Computed values

HSE06 predicts that C15H18N2O5 (P-1) has a calculated band gap Eg of 3.35 eV. r²SCAN gives KBi(SO4)Cl2 (P212121) a calculated band gap Eg of 4.67 eV. HSE06 gives C20H17NO8S2 (P1, #1) a calculated band gap Eg of 3.64 eV. HSE06 gives PbBi6S10 (R-3m, #166) a calculated band gap Eg of 1.22 eV. r²SCAN predicts that Ca4PtN (C2/c, #15) has a calculated band gap Eg of 0.00 eV. HSE06 predicts that Tl2CeSbS4 (Imma, #74) has a calculated band gap Eg of 0.85 eV. HSE06 gives BiP4O12 (C2/c, #15) a calculated band gap Eg of 0.74 eV. r²SCAN+U+rVV10 predicts that Na2MnSnCl6 (R3, #146) has a calculated band gap Eg of 3.61 eV. r²SCAN+U gives Rb2KWF6 (Fm-3m) a calculated band gap Eg of 2.89 eV. r²SCAN+rVV10 gives C2H18MgN2O12S2 (P-1) a calculated band gap Eg of 6.21 eV. HSE06 predicts that Sr2AgCuSe2F2 (P-4m2, #115) has a calculated band gap Eg of 2.19 eV. HSE06 predicts that NaAsF6 (Fm-3m, #225) has a calculated band gap Eg of 8.11 eV.